Calculated properties

Compound; Symmetry; Case; Method; Remark; Result; experiment
TaSn2S5Se; P3m1; iodine on the sulfur site (site 4 of 5), on 1 of 20 sublattice sites; PBE; -; density of states within about 0.4 eV of the Fermi energy 0.214 states/eV per atom; -
Zr2NbMoC4; P-1; -; r²SCAN; -; density of states within about 0.4 eV of the Fermi energy 0.342 states/eV per atom; -
dyscrasite (Ag3Sb); Pmm2; -; LDA; -; density of states within about 0.4 eV of the Fermi energy 0.302 states/eV per atom; -
PdCoIr2Si8; Cmmm; iron on the iridium site, on 1 of 4 sublattice sites; LDA; -; density of states within about 0.4 eV of the Fermi energy 0.329 states/eV per atom; -
Nb3V3Ga2; R32; -; PBE; -; "density of states within about 0.4 eV of the Fermi energy 1.399 states/eV per atom; spin polarization near the Fermi level -2.57 %; max. atomic spin moment m_s 0.221 Bohr magnetons; mixing enthalpy with respect to Pm-3n V3Ga and Pm-3n Nb3Ga 30.87 meV atom⁻¹"; -
YAuSn; P63mc; -; r²SCAN; -; density of states within about 0.4 eV of the Fermi energy 0.211 states/eV per atom; -
LaIrGe3; I4mm; gallium on the germanium site (4-fold site), 16.7% Ga-doped; r²SCAN; -; density of states within about 0.4 eV of the Fermi energy 0.300 states/eV per atom; -
ordered Hf0.5Ti0.5Si2; P-1; -; PBE; -; density of states within about 0.4 eV of the Fermi energy 0.267 states/eV per atom; -
MnSe2; Pa-3; -; r²SCAN; not the ground state; "density of states within about 0.4 eV of the Fermi energy 0.529 states/eV per atom; spin polarization near the Fermi level -8.33 %; max. atomic spin moment m_s 3.148 Bohr magnetons"; MnSe2 (pyrite, Pa-3): ordered moment 5 μB (for Mn)
ordered Sn0.3Si0.7; I-4m2; aluminum on the tin site (next to 4 Sn), 16.7% Al-doped; SCAN; -; density of states within about 0.4 eV of the Fermi energy 0.120 states/eV per atom; -
Cs4Au7Sn2; R-3m; silver on the gold site (6-fold site), on 1 of 14 sublattice sites; PBEsol; -; density of states within about 0.4 eV of the Fermi energy 0.257 states/eV per atom; -
ordered Zr0.25Ti0.75Si2; Amm2; neutral missing titanium atom (site 1 of 2), supercell of 36 atoms; PBEsol; -; density of states within about 0.4 eV of the Fermi energy 0.269 states/eV per atom; -
TaSnS2Se2; P3m1; chlorine on the selenium site (next to 3 Ta), 25% Cl-doped; LDA; -; density of states within about 0.4 eV of the Fermi energy 0.344 states/eV per atom; -
TiMo2; Fmmm; Zr substituting for Ti, 25% Zr; r²SCAN; -; density of states within about 0.4 eV of the Fermi energy 0.909 states/eV per atom; -
TiTaNb2C4; P4mm; tungsten on the niobium site (site 2 of 2), on 1 of 8 sublattice sites; LDA; -; density of states within about 0.4 eV of the Fermi energy 0.345 states/eV per atom; -
ordered Zr0.5Ti0.5Si; Pmn21; neutral missing titanium atom, supercell of 32 atoms; r²SCAN; -; density of states within about 0.4 eV of the Fermi energy 0.416 states/eV per atom; -
ordered TiGe0.5Si1.5; C2; neutral missing silicon atom (next to 5 Si and 5 Ti), supercell of 36 atoms; r²SCAN; -; density of states within about 0.4 eV of the Fermi energy 0.422 states/eV per atom; -
FeCoNi; I4mm; zinc on the nickel site, 11.1% Zn-doped; PBE; -; "density of states within about 0.4 eV of the Fermi energy 1.029 states/eV per atom; spin polarization near the Fermi level -55.74 %; net magnetic moment of the simulation cell (spin only) 42.05 Bohr magnetons; max. atomic spin moment m_s 2.575 Bohr magnetons"; -
VPBr; P63mc; chlorine on the bromine site, on 1 of 8 sublattice sites; r2SCAN+rVV10; doubtful; "density of states within about 0.4 eV of the Fermi energy 0.474 states/eV per atom; spin polarization near the Fermi level -16.97 %"; -
YNi5; P6/mmm; iron on the nickel site (6-fold site), 3.33% Fe-doped; PBEsol; -; "density of states within about 0.4 eV of the Fermi energy 1.094 states/eV per atom; spin polarization near the Fermi level -28.35 %; net magnetic moment of the simulation cell (spin only) 10.24 Bohr magnetons; max. atomic spin moment m_s 2.614 Bohr magnetons"; -
NaPt3B; P6/mmm; -; WC; -; density of states within about 0.4 eV of the Fermi energy 0.286 states/eV per atom; -
TiCuAl4; I4/mmm; -; PBE; doubtful; density of states within about 0.4 eV of the Fermi energy 0.742 states/eV per atom; -
L12 AgAu3; -; -; PBEsol; -; "density of states within about 0.4 eV of the Fermi energy 0.271 states/eV per atom; polycrystalline shear modulus in the Voigt-Reuss-Hill approximation 30.33 GPa; aggregate Young's modulus Y (VRH) 85.61 GPa; ΔE_mix vs. Fm-3m Ag and Fm-3m Au -47.45 meV atom⁻¹"; -
nickel monosilicide (NiSi); Pmmn; neutral oxygen interstitial defect, supercell of 32 atoms; r2SCAN+rVV10; -; density of states within about 0.4 eV of the Fermi energy 0.271 states/eV per atom; -